PW91 predicts that a (11-20) slab of MgZn$_3$S$_2$Se$_2$ (P3m1) (10.0 Å thick) has a conduction band minimum below the vacuum level of 3.79 eV.

B3LYP predicts that an As-on-S substitution ($\mathrm{As_{S}}$) (site 2 of 3) in ordered CdS$_{0.875}$Se$_{0.125}$ (Cmmm) (substitution level 1/14) (remark: doubtful) has a net μ$_{spin}$ per cell of 0.000 μB and a largest atomic spin magnetic moment of 0.000 μB.

GGA-PBE predicts that the (001) surface of PtGa (P213) (5.0 Å film) has a ⟨d$_{NN}$⟩ of 2.530 Å, a slab thickness between the outermost nuclei of 3.181 Å and a shortest nearest-neighbor distance of 2.503 Å.

rSCAN predicts that a neutral Ge vacancy ($\mathrm{V_{Ge}}$) in ordered Si$_{0.5}$Ge$_{0.5}$O$_2$ (Cmmm) (biaxially strained by -2.25% in the (001) plane (tetragonal {001}), cell of 24 atoms) (remark: doubtful) has a net μ$_{spin}$ per cell of 3.982 μB and a largest atomic spin magnetic moment of 0.462 μB.

HSE06@PBE gives a neutral native Cd interstitial ($\mathrm{Cd_{i}}$) in CdMg$_2$O$_3$ (I-4m2) (simulation box of 30 atoms) (remark: doubtful) a theoretical largest eigenvalue gap in the neighborhood of the Fermi level of 1.618 eV.

GGA-PBE predicts that VOTe (Cmmm) has a V/N of 16.8 Å3/atom.

GGA-PBEsol predicts that B1 LuS has a cell length a of 5.307 Å, a calculated density of 9.199 g cm⁻³, a ⟨d$_{NN}$⟩ of 2.654 Å and a shortest nearest-neighbor distance of 2.654 Å. When it is measured, a = 5.355 Å (NaCl type, 298 K).

PBE0@PBE gives a (100) slab of ZrO$_2$ (Pca2$_1$) (7.9 Å thick) (remark: doubtful: a label or description may not fit the structure that was computed) a theoretical bandgap energy of 6.26 eV. As measured, bulk ZrO2 (phase not stated) has a band gap of 5.8 eV (indirect).